{"formula": "polar orthorhombic (Pca21) ZrO2 with Si on 6.25% of the cation sites", "case": "(111) film at +1% biaxial strain, one quasi-random Zr30Si2O64 cell, uniform polarization reversal with the polar and spacer layers swapping roles", "xc": "r²SCAN+rVV10", "remark": "this method missed its lab check; the polar phase is strongly distorted; real films switch at far lower fields", "intrinsic coercive field from the path's steepest slope (forward) [MV/cm]": 7.6, "intrinsic coercive field from the path's steepest slope (backward) [MV/cm]": 21.4}
{"formula": "wurtzite AlN co-doped with Ca (16.7% of cation sites) and Zr (16.7% of cation sites)", "case": "stress-free, single Al32Ca8Zr8N48 special quasirandom structure, collective polarization reversal through the hexagonal-BN-like intermediate", "xc": "r²SCAN+rVV10", "remark": "this method missed its lab check; real films switch at far lower fields", "intrinsic coercive field from the path's steepest slope (forward) [MV/cm]": 20.5, "intrinsic coercive field from the path's steepest slope (backward) [MV/cm]": 19.8}
{"formula": "polar orthorhombic Hf0.5Zr0.5O2 whose cation sites are 6.25% Y and 3.12% Ge, with 1.56% of the O sites vacant to compensate", "case": "stress-free, one SQS (Zr15Hf14Y2GeO63), homogeneous switching, polar layers become spacers and spacers become polar", "xc": "DFT (LDA)", "remark": "the same calculation in r2SCAN+rVV10 missed its lab check; real films switch at far lower fields", "intrinsic coercive field from the path's steepest slope (forward) [MV/cm]": 9.1, "intrinsic coercive field from the path's steepest slope (backward) [MV/cm]": 7.1}
{"formula": "polar orthorhombic (Pca21) Hf0.5Zr0.5O2", "case": "stress-free, one quasi-random Hf16Zr16O64 cell, uniform polarization reversal with oxygen crossing the cation planes, through Pbcm", "xc": "DFT-PBEsol", "remark": "the same calculation in r2SCAN+rVV10 missed its lab check; real films switch at far lower fields", "intrinsic coercive field from the path's steepest slope (forward) [MV/cm]": 16.1, "intrinsic coercive field from the path's steepest slope (backward) [MV/cm]": 16.1}
{"formula": "lanthanum-doped Hf0.5Zr0.5O2 in the polar Pca2_1 phase, La on 6.25% of cation sites with compensating V_O on 1.56% of O sites", "case": "biaxially strained (-1%) (111) film, single Hf15Zr15La2O63 SQS, coherent polarization reversal, O-crossing path through Pbcm (cation planes traversed)", "xc": "DFT (LDA)", "remark": "the same calculation in r2SCAN+rVV10 missed its lab check; real films switch at far lower fields", "intrinsic coercive field from the path's steepest slope (forward) [MV/cm]": 16.7, "intrinsic coercive field from the path's steepest slope (backward) [MV/cm]": 16.0}
{"formula": "indium-doped wurtzite AlN (33.3% of cation sites)", "case": "Al32In16N48 SQS (one configuration), (0001) film strained biaxially by +3%, homogeneous +P to -P or reverse switching through the layered hexagonal structure", "xc": "DFT (LDA)", "remark": "the same calculation in r2SCAN+rVV10 missed its lab check; real films switch at far lower fields", "intrinsic coercive field from the path's steepest slope (forward) [MV/cm]": 27.0, "intrinsic coercive field from the path's steepest slope (backward) [MV/cm]": 27.7}
{"formula": "polar orthorhombic ZrO2 whose cation sites are 6.25% La and 3.12% Si, with 1.56% of the O sites vacant to compensate", "case": "zero stress, single Zr29La2SiO63 SQS, homogeneous polarization switching via Pbcm, O ions crossing the cation planes", "xc": "DFT-PBEsol", "remark": "the same calculation in r2SCAN+rVV10 missed its lab check; real films switch at far lower fields", "intrinsic coercive field from the path's steepest slope (forward) [MV/cm]": 17.3, "intrinsic coercive field from the path's steepest slope (backward) [MV/cm]": 14.3}
{"formula": "polar orthorhombic (Pca21) HfO2 with Sc on 12.5% of the cation sites and Nb on 12.5% of the cation sites", "case": "stress-free, one quasi-random Hf24Sc4Nb4O64 cell, uniform polarization reversal with oxygen crossing the cation planes, through Pbcm", "xc": "DFT-PBEsol", "remark": "the same calculation in r2SCAN+rVV10 missed its lab check; real films switch at far lower fields", "intrinsic coercive field from the path's steepest slope (forward) [MV/cm]": 18.2, "intrinsic coercive field from the path's steepest slope (backward) [MV/cm]": 17.3}